## Ta2Re2W3 [Cm]
vdW-DF-cx results
remark: doubtful: it includes the strain energy of another functional's geometry
energy of mixing from Ta2W5 and Ta2Re5 in the C2/m structure: -43.79 meV/atom